According to RPBE on rescaled r2SCAN geometries, the Zn_Cu + C_i defect complex in cubic Cu (copper) in Fm3̄m (108-site supercell, 4.02 Å apart, sharing 1 host neighbour, C beside 6 Cu) (remark: not checked against measurements) has a binding energy (positive if they attract) of 0.011 eV.
At the r2SCAN+rVV10 level, single Zn atom on freestanding 1H-MoSe₂ monolayer with an Se divacancy formed by removing the top and bottom Se atoms of one column (remark: this method missed its lab check) shows a binding energy (at its deepest site, against the free atom, positive if bound) of 0.69 eV, an energy relative to the free atom (at the transition state for passing through) of 1.31 eV, an energy relative to bulk Zn (at its deepest site) of 1.00 eV, an energy relative to bulk Zn (at the transition state for passing through) of 3.00 eV, an energy relative to an adatom on the pristine sheet (at its deepest site) of -0.49 eV and an energy relative to an adatom on the pristine sheet (at the transition state for passing through) of 1.51 eV.
At the RPBE on r2SCAN+rVV10 geometries level, single Ta atom on freestanding monolayer 1H-MoSe₂ with an O_Se substitutional defect in the upper face (remark: the same calculation in r2SCAN+rVV10 missed its lab check; the atom pulls one of the sheet's from its place; a lower state that displaces an atom of the sheet isn't counted) shows a binding energy (at its deepest site, against the free atom, positive if bound) of 4.87 eV and an energy relative to an adatom on the pristine sheet (at its deepest site) of -3.17 eV.
According to HSE06+rVV10 on r2SCAN+rVV10 geometries, an isolated Au atom on unsupported graphene with a carbon divacancy (remark: the same calculation in r2SCAN+rVV10 missed its lab check) has a binding energy (at its deepest site, against the free atom, positive if bound) of 4.98 eV, an energy relative to the free atom (at the transition state for passing through) of -4.98 eV, an energy relative to an adatom on the pristine sheet (at its deepest site) of -4.67 eV and an energy relative to an adatom on the pristine sheet (at the transition state for passing through) of -4.67 eV.
According to r2SCAN+rVV10, single Na atom on freestanding pristine monolayer HfSe₂ in the 1T phase (remark: this method missed its lab check) has a binding energy (at its deepest site, against the free atom, positive if bound) of 2.27 eV and an energy relative to bulk Na (at its deepest site) of -1.14 eV.
According to PBEsol on rescaled r2SCAN geometries, the Al-H pair (Al on Ru's site and interstitial H) in Ru in P63/mmc (96-site supercell) (remark: not checked against measurements) has a binding energy (of the most stable configuration found, positive if they attract) of 0.060 eV.
At the RPBE on r2SCAN+rVV10 geometries level, one V atom on free-standing monolayer h-BN with a single B vacancy whose 3 rim atoms are replaced by O (remark: the same calculation in r2SCAN+rVV10 missed its lab check) shows a binding energy (at its deepest site, against the free atom, positive if bound) of 0.16 eV, an energy relative to the free atom (at the transition state for passing through) of 1.44 eV, an energy relative to an adatom on the pristine sheet (at its deepest site) of 0.12 eV and an energy relative to an adatom on the pristine sheet (at the transition state for passing through) of 1.72 eV.
At the rev-vdW-DF2 on r2SCAN+rVV10 geometries level, an isolated Bi atom on unsupported graphene with a carbon divacancy (remark: the same calculation in r2SCAN+rVV10 missed its lab check) shows a binding energy (at its deepest site, against the free atom, positive if bound) of 2.95 eV, an energy relative to the free atom (at the transition state for passing through) of -0.40 eV, an energy relative to an adatom on the pristine sheet (at its deepest site) of -2.77 eV and an energy relative to an adatom on the pristine sheet (at the transition state for passing through) of -0.21 eV.